Computed values

Crystal & Symmetry & Method & net magnetization [μB per atom] \\
\hline
GaRbS2 & C2/c & DFT (r2SCAN) & 0.0 \\